First-principles data

Crystal	Space group	Functional	Lowest optical-branch frequency at the BZ center (negative for an imaginary mode) [cm-1]
hafnium platinum germanide Hf4Pt7Ge6	No. 229	PET-OMat-S (machine-learned potential)	-72.63